ordered Mg₀.₈Zn₀.₂Te [No. 160] was studied in DFT-PBEsol, where its hole mass (harmonic mean over directions) equals 0.354 m_e.

K₂CaCl₄ [No. 12] was studied in r²SCAN+D3(BJ), where its hole mass (harmonic mean over directions) equals 1.616 m_e.

Within DFT (r2SCAN), K2Sb2SSe3 [P1] is found to have a hole mass (harmonic mean over directions) of 1.078 m_e.

Within DFT (r2SCAN), Li2BaGeSe2S2 [Fmm2] is found to have a hole mass (harmonic mean over directions) of 0.901 m_e.

PbMg₂CdZn₂Se₆ [No. 8] was studied in DFT (r2SCAN), where its hole mass (harmonic mean over directions) equals 1.348 m_e and its highest zone-centre vibration of the computed cell equals 309.3 cm⁻¹.

GaBiSe [P21/m] was studied in r²SCAN+D3(BJ), where its hole mass (harmonic mean over directions) equals 0.142 m_e.

SrCa₂Bi₂ [No. 164] was studied in DFT-PBEsol, where its hole mass (harmonic mean over directions) equals 0.232 m_e, its shear modulus (Hill average) equals 15.41 GPa, its Young's modulus (Hill average) equals 39.40 GPa, its elastic constant C11 equals 53.84 GPa and its elastic constant C12 equals 24.04 GPa.

Within DFT (r2SCAN), ScSnSbTe₄ [No. 160] is found to have a hole mass (harmonic mean over directions) of 0.507 m_e.

Ca₂InO₃Cl [No. 129] was studied in DFT (r2SCAN), where its hole mass (harmonic mean over directions) equals 0.853 m_e.

Within DFT-PBEsol, Tl₂InH₃F₆ [No. 12] is found to have a hole mass (harmonic mean over directions) of 2.619 m_e and a highest zone-centre vibration of the computed cell of 1475 cm⁻¹.

Within r²SCAN+D3(BJ), Sn₃SeS₅ [No. 146] is found to have a hole mass (harmonic mean over directions) of 1.049 m_e.

HgMg3Te2Se2 [Amm2] was studied in DFT-PBEsol, where its hole mass (harmonic mean over directions) equals 0.259 m_e, its shear modulus (Hill average) equals 13.12 GPa, its Young's modulus (Hill average) equals 35.68 GPa, its highest zone-centre vibration of the computed cell equals 290.7 cm⁻¹, its energy of mixing from HgMg3Te4 and HgMg3Se4 in the Amm2 structure equals 13.96 meV/atom and its Poisson's ratio (Hill average) equals 0.359.